{"formula": "amorphous multicomponent oxide with In, Ga and Zn cations in a mole ratio of 10:1:1", "case": "O atom (bonded to 3 In and 1 Ga; 3.79 Å from the defect) at interstitial H (charge +1; as a hydroxyl; nearest metals Zn at 2.2 Å, In at 2.6 Å, In at 2.7 Å, In at 2.8 Å and In at 2.9 Å)", "xc": "DFT (r2SCAN)", "remark": "such values missed their lab check; a learned potential made the glass; the sign means little, as η is near 1", "quadrupole coupling C_Q of ¹⁷O [MHz]": 0.61, "field-gradient asymmetry η": 0.92}
{"formula": "elementary step *Al(Me-amd)(CH₃) → *Al(Me-amd) + *CH₃ over Al/Co-terminated CoAl(110)", "case": "Me-amd: N,N'-dimethylacetamidinate", "xc": "RPBE//rev-vdW-DF2", "remark": "this method puts whole depositions too far uphill", "reaction energy (each species adsorbed separately) [eV]": -0.64}
{"formula": "free pair of neutral osmium and lead atoms", "case": "lowest state found, impact parameter b = 0, vs. E_cm", "xc": "scalar-relativistic PBE0", "remark": "not checked against measurements; lacks spin-orbit coupling, which matters here", "distance of closest approach (at 1 eV) [Å]": 2.028, "distance of closest approach (at 3 eV) [Å]": 1.952, "distance of closest approach (at 10 eV) [Å]": 1.793, "distance of closest approach (at 30 eV) [Å]": 1.575, "distance of closest approach (at 100 eV) [Å]": 1.295}
{"formula": "amorphous InGaZnO4 (cooled at 3 K/ps)", "case": "O atom (bonded to 1 In, 1 Ga and 1 Zn; 2.74 Å from the defect) at an O vacancy (charge 0; the missing O was bonded to 2 Ga and 1 Zn; nearest metals Ga at 1.4 Å, Zn at 1.4 Å, Ga at 2.1 Å, Zn at 3.5 Å and Zn at 3.6 Å)", "xc": "LAK on r2SCAN geometries", "remark": "such values missed their lab check; a learned potential made the glass", "quadrupole coupling C_Q of ¹⁷O [MHz]": 4.96}
{"formula": "the gas-phase dissociative electron attachment e⁻ + FeO(OH) → Fe(OH)⁻ + O", "xc": "CCSD(T)//ωB97X-D3(BJ)", "remark": "not checked against measurements; some of this molecule's thresholds have a large triples correction; a ground state's spin is unsure", "thermochemical threshold energy at 0 K [eV]": 3.50}
{"formula": "a-SiO₂ slab with 4.1 surface OH per nm²", "case": "reaction [C2H3O2]* + HfCp2Cl2 → Cl* + [C2H3O2]Hf(C5H5)2Cl (HfCp2Cl2 = dichlorobis(cyclopentadienyl)hafnium) at a full inhibitor layer of acetic acid (bound by AcOH + OH* → C2H3O2* + H2O; 3.4 per nm²), A = 1.45 nm² per cell", "xc": "ωB97M-V//r2SCAN+rVV10", "remark": "not checked against measurements; a spectator ligand has slipped on or left its metal; one patch of a glass that a learned potential made; the slab has a lower form", "reaction energy (from the separated reactants to the adsorbed products) [eV]": 0.26}
{"formula": "ring-opening step cyclo[C(CHC)CHCHCHCH]* -> CHCHCHCHCCHC* on the Ru(101̄1) surface", "xc": "rev-vdW-DF2", "remark": "this method missed its lab check", "activation barrier from the adsorbed reactant [eV]": 0.82}
{"formula": "gas-phase dissociation ZnCl(dmae)⁺ (rearranged) → Zn(dmae)⁺ + Cl", "case": "dmae: 2-dimethylaminoethoxo", "xc": "ωB97M-V//ωB97X-D3(BJ)", "remark": "not checked against measurements", "dissociation energy at 0 K [eV]": 3.07}
{"formula": "cubic BP", "case": "Sn(P), net charge -1 per defect, number density 1 x 10^20/cm^3, scattering by free charge carriers excluded", "xc": "HSE06 (partly with r2SCAN force constants) + T-matrix and Boltzmann transport", "remark": "the same calculation in r2SCAN missed its lab check on dopants that give free carriers", "lattice thermal conductivity at 300 K (free paths limited by boundaries to 20 nm) [W/(m K)]": 28.0, "lattice thermal conductivity at 300 K (free paths limited by boundaries to 100 nm) [W/(m K)]": 61.7, "lattice thermal conductivity at 300 K (free paths limited by boundaries to 1000 nm) [W/(m K)]": 97.8}
{"formula": "SiC (4H polytype, (0001̄) face, H-covered)", "case": "reaction SiH2Cl2(g) + H* → SiH2Cl* + HCl(g) (exchange with a surface group; the two bonds swap partners) at a surface C atom, in-plane supercell area of 0.98 nm²", "xc": "r2SCAN+rVV10", "change in the cell's outward dipole (at the transition state, from the surface before the step) [e Å]": -0.81, "change in the cell's outward dipole (after the step, with any gaseous product gone, from the surface before the step) [e Å]": -0.35}
{"formula": "Sn substitutional at the In site of freestanding single-layer InSe", "xc": "r2SCAN+rVV10", "remark": "a lower bound, as the guest's own compounds aren't counted; not checked against measurements", "formation energy when neutral (In-rich, with Sn from α-Sn) [eV]": 1.47, "formation energy when neutral (Se-rich, with Sn from α-Sn) [eV]": 0.28}
{"formula": "the gas-phase ion-pair formation e⁻ + SiH2(SH) → SiH2⁺ + SH⁻ + e⁻", "xc": "PBE0-D3(BJ)//ωB97X-D3(BJ)", "remark": "not checked against measurements", "thermochemical threshold energy at 0 K [eV]": 9.81}